First-principles data

Calculations on the titanium platinum carbide Ti3PtC2 (P63/mmc) with r2SCAN yield a ΔE_f of -0.96 eV per atom. Calculations on the mercury scandium oxide HgScO2 (C2/m) with HSE06 yield a ΔE_f of -2.40 eV per atom. Calculations on the cobalt germanide CoGe2 (I4/mcm) with r2SCAN yield a ΔE_f of 0.06 eV per atom. Calculations on CoAl3O6 (R3) (no spin) with r2SCAN yield a ΔE_f of -2.80 eV per atom. Calculations on CaNdScO4 (Pnma) with r2SCAN yield a ΔE_f of -3.59 eV per atom. Calculations on KPb12MoS14 (R-3) with r2SCAN yield a ΔE_f of -0.69 eV per atom. With r2SCAN, we obtain for K12BaY13BiS25 (P1) a ΔE_f of -2.15 eV per atom. With r2SCAN, we obtain for Ca3(PO4)2 (P-1) a ΔE_f of -3.12 eV per atom. Experimentally, Ca3(PO4)2 (phase not stated) has a formation enthalpy of -4120.8 kJ/mol, or -3.2853 eV/atom (single crystal, 298 K). Calculations on Sr3Al3TaSi2O14 (P321) with r2SCAN yield a ΔE_f of -3.33 eV per atom. With r²SCAN+rVV10, we obtain for the potassium selenide KSe2 (Fmmm) a ΔE_f of -0.69 eV per atom. Calculations on Rb2Sn2O3 (R-3m) with r2SCAN yield a ΔE_f of -1.57 eV per atom. With r2SCAN, we obtain for the gallium iridium oxide GaIrO3 (R-3) a ΔE_f of -1.23 eV per atom. With r2SCAN, we obtain for SrCoAl2 intermetallic (Cmcm) a ΔE_f of -0.24 eV per atom. Calculations on the lithium protactinium iodide Li2PaI6 (Pnma) with r²SCAN+rVV10 yield a ΔE_f of -1.25 eV per atom. Calculations on Mn4BBi2 (I4/m) with r2SCAN yield a ΔE_f of -0.01 eV per atom. With HSE06+D3, we obtain for ordered GaSe0.5S0.5 (P63mc) a ΔE_f of -0.71 eV per atom.